DFT results

We ran HSE06 on a Mn atom occupying a Ga lattice site complexed with an As atom occupying a N lattice site in wurtzite GaN (global-minimum configuration found for each charge state) (remark: not checked against measurements) and found that its (+/0) thermodynamic transition level above the valence band edge is 1.14 eV, its dε(+1/0)/dP, referenced to the VBM is 10 meV/GPa and its pressure coefficient of the energy separation from the (+1/0) level up to the CBM is 28 meV/GPa.
When the aqueous oxidation of the Si-H bond of SiH2(CH3)-H (a cluster model of hydrogen-rich SiC or SiCO) by HO2⁻ (3 additional explicit water molecules, 1 M etchant, stepwise oxidation) is calculated with ωB97M-V/C-PCM//B3LYP-D4 (remark: this method missed its lab check; the change with temperature is unreliable), the log₁₀(k_TST/s⁻¹) per bond (80 °C, [etchant] = 1 M) is -0.4.
We ran r2SCAN on Mo on Ti's site in tetragonal SrTiO3 (I4/mcm) (net spin 2 μB at charge 0 and 3 μB at charge -1) (remark: the carrier changes its orbital on the way; depends on the cell's size; may include a distortion of the host itself; from an extrapolated curve; such barriers missed their lab check, and real ones can be far lower) and found that its classical barrier to hole trapping by the defect in charge state -1, from configuration-coordinate curves is 1.29 eV.
When FE Hf0.5Zr0.5O2(111) (Pca2_1) between (111)-oriented platinum plates with no voltage across them (6 cation planes thick, ordered alloy, fcc Pt strained to fit the film, abrupt single-domain model, polarization counted from cubic fluorite, with 1/2 H added for each outermost cation at its top interface, polarized away from the top interface, planes counted from the interface that the polarization points away from) is calculated with r2SCAN+rVV10 (remark: not checked against measurements), the N(E_F) in cation plane 1 is 0.024 per eV per cation, the N(E_F) in cation plane 2 is 0.0014 per eV per cation, the N(E_F) in cation plane 3 is 8.6e-05 per eV per cation, the N(E_F) in cation plane 4 is 0.00017 per eV per cation, the N(E_F) in cation plane 5 is 0.0028 per eV per cation and the N(E_F) in cation plane 6 is 0.039 per eV per cation.
We ran HSE06 on r2SCAN geometries on an O atom (bonded to 3 In and 1 Ga; 3.39 Å from the defect) at interstitial H (charge +1; as a hydroxyl; nearest metals In at 2.4 Å, In at 2.4 Å, In at 2.7 Å, Ga at 2.7 Å and Ga at 2.9 Å) in amorphous In-Ga oxide (In:Ga = 2:1) (remark: such values missed their lab check; a learned potential made the glass) and found that its ¹⁷O quadrupolar coupling constant C_Q is -2.63 MHz.
When the bound Ar–vacancy pair, with the vacancy on the Si site, in TiSi2 (Fddd, no. 70) is calculated with r2SCAN+rVV10 on rescaled r2SCAN geometries (remark: not checked against measurements; the small cell strains the interstitial, raising its energy), the log₁₀ c_v for 50% Ar trapping at 100 °C (c_v in vacancies per host atom) is -64.4, the log₁₀ c_v for 50% Ar trapping at 400 °C (c_v in vacancies per host atom) is -35.8 and the log₁₀ c_v for 50% Ar trapping at 800 °C (c_v in vacancies per host atom) is -22.5.
We ran r2SCAN+rVV10 on ZrN(100), starting from the clean surface, with 2.4 N per nm² each exchanged for 3 F (0.84 nm² supercell) (remark: from a provisional projection) and found that its baseline mean ICOHP per surviving Zr–N back bond, prior to modification, surface Zr that goes on to bond 1 added F is -3.70 eV and its average Zr-N back-bond ICOHP after surface modification (unbroken bonds, surface Zr with 1 added F) is -3.50 eV.
When an O atom (bonded to 4 Zn; 2.92 Å from the defect) (the lower in coupling of 2 such) at an O vacancy holding one H (charge +1; as H on metal; the missing O was bonded to 5 Zn; nearest metals Zn at 1.9 Å, Zn at 2.3 Å, Zn at 2.3 Å, Zn at 2.4 Å and Zn at 2.7 Å) in amorphous oxide of Ga and Zn in the atomic ratio 1:5 is calculated with r2SCAN (remark: such values missed their lab check; a learned potential made the glass), the ¹⁷O quadrupolar coupling constant C_Q is -4.19 MHz and the quadrupole asymmetry parameter η is 0.13.
When the aqueous conversion of [Ta(C3H4O3)(OH)4]⁻ (distorted octahedral, singlet, ligand bound by 1 alcohol O and 1 carboxyl O) to [TaO(C3H4O3)(OH)2]⁻ (square pyramidal, singlet, ligand bound by 1 alcohol O and 1 carboxyl O) (balanced by liquid water; ligand, in any protonation state: L-lactate) is calculated with r2SCAN-D4/SMD//B3LYP-D4 with no outer waters (remark: not checked against measurements), the standard ΔG at 25 °C is 15.0 kJ mol⁻¹.
When ferroelectric orthorhombic (Pca2_1) ZrO2(001) sandwiched between IrAl(110) electrodes under short-circuit conditions (8 cation planes thick, CsCl-type IrAl strained to fit the film, abrupt single-domain model, polarization counted from cubic fluorite, polarized from bottom to top, with one O moved from the film's outermost layer into the electrode at the top interface, one per 80 Å², neutral cell, planes counted from the interface that the polarization points away from) is calculated with r2SCAN+rVV10 (remark: not checked against measurements), the N(E_F) in cation plane 1 is 0.056 per eV per cation, the N(E_F) in cation plane 2 is 0.0025 per eV per cation, the N(E_F) in cation plane 3 is 0.00019 per eV per cation, the N(E_F) in cation plane 4 is 1.5e-05 per eV per cation, the N(E_F) in cation plane 5 is 3.4e-05 per eV per cation and the N(E_F) in cation plane 6 is 0.00038 per eV per cation.
When the reaction HF(g) → F(surface) + 1/2 H2(g) on initially bare Cu(100), after adsorbing 23.7 F per nm² (1.01 nm² cell) is calculated with r2SCAN+rVV10 (remark: this method missed its lab check; a rebuilt layer, which a real surface needn't reach), the average ΔE of reaction over the coverage range from zero to the present coverage is -0.09 eV.
When H at an interstitial site complexed with a Ta atom occupying a Hf lattice site in ordered Hf0.5Zr0.5O2 (Pc, no. 7) (total spin moment of 0 μB in the -2 charge state and 1 μB in the -3 charge state) is calculated with DD-r2SCAN, the (2-/3-) thermodynamic transition level above the valence band edge is 5.51 eV and the (2-/3-) thermodynamic transition level below the conduction band edge is 0.82 eV.
When solid Sc(C11H20NO2)3 (C11H20NO2 has SMILES COCCN=C(C)C=C([O-])C(C)(C)C) (molecular crystal, SG P-1, 2 f.u./primitive cell, hypothetical packing modeled on the Er analog) is calculated with rev-vdW-DF2, the calculated density is 1.212 g/cm^3.
We ran LAK with a full core hole on r2SCAN geometries on an O atom (neighbours Ga at 1.81 Å (which has 4 O), Ga at 1.84 Å (4 O), Zn at 2.16 Å (4 O)) in amorphous Ga-Zn oxide (Ga:Zn = 1:1) (defect-free, quenched sample 1, 1 eV broadening, energy scale calibrated to ZnO's measured peak) (remark: not checked against measurements; a learned potential made the glass) and found that its σ_peak (O K-edge absorption, 1st of 4 peaks) is 0.96 Mb, its O K-edge absorption cross section at the 2nd of 4 peaks is 1.01 Mb, its peak absorption cross section σ_peak at the oxygen K edge (3rd peak out of 4) is 0.42 Mb and its O K-edge NEXAFS peak height (absolute cross section, 4th of 4 peaks) is 0.40 Mb.
We ran HSE06 on a Tc atom occupying a Ti lattice site in rutile TiO2 (charge -1, spin 1, about D2h symmetry, nucleus: Ti with 6 O at 1.93 to 1.99 Å, 3.58 Å from the atom with the most spin, mean of 4 alike) (remark: hardly checked against measurements for such a metal; much of the isotropic part may be the PAW potential's error; the orbital term is left out, and may be large) and found that its isotropic part of the ⁴⁷Ti hyperfine tensor is -0.43 MHz.
When the etch step (*O)3Si(OCH3) + HF(g) + H2O(g) → (*O)3SiF + CH3OH(g) + H2O(g) (HF replacing OCH3, with H2O as the proton's relay) on α-cristobalite SiO2(101) with 4.9 OCH3 per nm² (cell area 1.63 nm²) is calculated with r2SCAN+rVV10 (remark: not checked against measurements), the coadsorption energy E_coads of both reactant molecules (negative = bound) is -1.21 eV, the energy of reaction for infinitely separated reactants and products is -0.16 eV, the ΔE on going from isolated reactants to isolated products at the preferred site among those tested is -0.29 eV, the adsorbed product complex energy with respect to the isolated reactants is -0.52 eV and the desorption energy E_des of both gas-phase products is 0.36 eV.
We ran r2SCAN+rVV10 with HSE06 band edges on interstitial Mo in Ge4SeS3 (P-1) (an ordered alloy, with the pure elements as reservoirs) (remark: a lower state may be missing; not checked against measurements) and found that its defect formation energy with E_F halfway between the VBM and CBM is 2.38 eV and its lowest-formation-energy charge state at midgap is 0.00 e.
When a recoil event initiated on the fluorine sublattice of AlF3 (α-AlF3 structure, PKA bonded to 2 Al, 176-atom cell, T = 0 K, PKA direction [0.76 0.24 -1 0.91], 28° off the closest bond direction, path passing 0.7 Å from the F atom 5.0 Å downstream, one run with E_PKA = 46.9 eV) is calculated with RPBE on r2SCAN geometries (remark: not checked against measurements), the stored defect energy after relaxation is 5.69 eV.
We ran RPBE//rev-vdW-DF2 on N2O(ads) → NO(ads) + N(ads) on Rh(111) at a PF3 precoverage of 3.0 nm⁻² (supercell area of 1.01 nm²) (remark: not checked against measurements) and found that its ΔE_r (each adsorbed species calculated separately) is -1.33 eV.
We ran r2SCAN on r2SCAN+rVV10 geometries on a surface Co atom (bonded to 9 Co, and to Ta of the adsorbate; 0.1 Å below the adsorbate-free surface's top heavy atom) beside intact adsorbed TaCl5 on bare Co(0001) (coverage 1.19 per nm²) and found that its ground-state Bader charge of Co is -0.23 e, its Bader charge of Co with the core hole (hole charge included) is -0.28 e, its local spin magnetic moment on Co in the ground state is 1.50 μB and its spin magnetic moment localised on the cobalt site with the core-level vacancy present is 0.27 μB.
When AlHMe2 adsorbed on bare monoclinic HfO2(-111) (coverage 0.76 per nm², intact) is calculated with r2SCAN+rVV10 (remark: not checked against measurements; counts from the monomer, though the vapour can be largely dimers), the adsorption energy (negative if bound) is -2.80 eV.
When the recoil ejection of H from the surface of p(2×2)-reconstructed Si(100) slab (initially adsorbate-free, tilted dimers) with HF added at an areal density of 3.4 nm⁻² (momentum imparted along the outward normal to H lying 0.08 Å below the uppermost atom and held to the surface by 1 H-Si bond, 1.18 nm² surface cell at 0 K) is calculated with r2SCAN (remark: Bader's method divides the host's own bonds unreliably), the mean partial charge from Bader analysis on the silicon attached to it before momentum transfer is 0.61 e.
When Nb on Al's site in α-Al2O3 (R-3c) (charge -1, spin 3/2, about C3 symmetry, nucleus: Nb with 6 O at 2.11 to 2.16 Å, part of the defect and with the most spin) is calculated with r2SCAN on HSE06 geometries, the local spin population from Voronoi analysis is 2.182 electrons.
We ran r2SCAN+rVV10 on zinc and zirconium co-doped AlN, hexagonal BN-like polymorph with planarity enforced, 16.7% and 16.7% of cation sites respectively (pinned to the wurtzite polymorph's (0001) surface mesh, biaxial in-plane strain of +3%, cation disorder from a single Al32Zn8Zr8N48 SQS) (remark: the same calculation in HSE06 missed its lab check) and found that its calculated band gap E_g (counting any defect levels) is 0.84 eV.